crystal	functional	remark	result
rock-salt PaN(110)/perovskite LaLuO3(001) interface	r2SCAN+rVV10	this method failed a lab check: work of separation	work of separation 1.90 J/m²
P63/mmc Dy(0001) on Fm-3m Th(111)	r2SCAN+rVV10	-	work of separation 2.45 J/m²; shortest distance across 3.51 Å; contact potential -0.176 eV
P42/mbc PdSe(001) on P4/nmm SrHBr(001)	r2SCAN+rVV10	-	work of separation 0.243 J/m²; shortest distance across 2.65 Å; interface dipole 0.618 eV
rhombohedral InSe(0001)/orthorhombic SrCaSn(100) interface	r2SCAN+rVV10	-	work of separation 0.525 J/m²; shortest distance across 3.09 Å; interface dipole 1.89 eV
Fd-3m ZrW2(111) on C2/m MnPS3(001)	r2SCAN+rVV10	this method failed a lab check: work of separation	work of separation 3.00 J/m²
cubic CaTe(100)/trigonal CaMg2Sb2(10-11) interface	r2SCAN+rVV10	-	work of separation 0.584 J/m²; shortest distance across 2.80 Å; interface dipole -0.278 eV
AuCu3-type TmIn3(111)/orthorhombic InGaN2(010) [wurtzite (10-10)] interface	r2SCAN+rVV10	this method failed a lab check: work of separation	work of separation 2.28 J/m²
Cr(110) on Al-ended Ti2AlN(0001) (211 MAX structure)	r2SCAN+rVV10	-	work of separation 3.60 J/m²; work of adhesion (at most twice the metal's surface energy) 3.60 J/m²; contact angle 81.4 degrees; spacing 2.20 Å
rhombohedral RbHoO2(10-14)/orthorhombic TlF(001) interface, coincidence cell 2	r2SCAN+rVV10	-	work of separation 0.757 J/m²; shortest distance across 2.27 Å; interface dipole -1.08 eV
cubic BaS(100)/cubic Si(110) interface, coincidence cell 4	r2SCAN+rVV10	-	work of separation 0.566 J/m²; shortest distance across 2.28 Å; interface dipole -2.86 eV
cubic GeTe(100)/tetragonal AlInP2(100) [zincblende (110)] interface	r2SCAN+rVV10	-	work of separation 0.727 J/m²; shortest distance across 2.42 Å; interface dipole -0.990 eV
tetragonal K2HgO2(110)/tetragonal MgF2(101) interface	r2SCAN+rVV10	-	work of separation 0.741 J/m²; shortest distance across 2.19 Å; interface dipole -2.16 eV
monoclinic Pt6Si5(001)/tetragonal AgYTe2(100) interface	r2SCAN+rVV10	this method failed a lab check: work of separation	work of separation 1.36 J/m²
I-42m Cu2CdSnTe4(001) on F-43m LuNiSb(100)	r2SCAN+rVV10	-	work of separation 1.78 J/m²; shortest distance across 2.58 Å; interface dipole 0.627 eV
bilayer Sr3Fe2O5Br2	r2SCAN+rVV10	-	work of separation 0.320 J/m²; shear stiffness 31.8 GPa/nm; gap between the layers' outermost nuclei 2.57 Å
fcc Rh(100)/cubic SrO(100) interface, coincidence cell 2	r2SCAN+rVV10	this method failed a lab check: work of separation	work of separation 1.10 J/m²